| Crystal | System | Method | Calculated widest gap near the Fermi level [eV] | Largest spin moment on one atom [μB] |
|---|---|---|---|---|
| As1 Cl1 Te1 | oxygen substituting for chlorine in a sheet, 1 out of 12 | DFT-HSE06 | 1.995 | 0.212 |